compound & space group & method & remark & result \\
\hline
ScAlBi2O6 & Cm & PBEsol & - & static dielectric constant 24.3 \\
hexagonal BaRh₃Sn₂ & #191 & HISS & doubtful: differences from other cells or methods may come from unequal k-meshes, smearings or other settings & average DOS within approximately ±0.2 eV of the Fermi level 0.299 states/eV per atom \\